formula & symmetry & case & functional & remark & result \\
\hline
Lu1 Mo1 N3 & R3c & - & r²SCAN & - & volume 12.3 Å³ per atom \\
Li1 Na1 Te2 Zn1 & P3m1 & - & MS-B86bl & - & CBM effective mass 0.13 m_0 \\
Au5CuSn6 & P-31m & (10-10) surface, 12.9 Å film & optPBE-vdW & doubtful: it includes the strain energy of another functional's geometry & surface formation energy 0.69 J m⁻² \\
HfZr2Rh2NiAl3 & Amm2 & (010) surface, 12.1 Å film & r²SCAN & - & surface formation energy 2.16 J m⁻² \\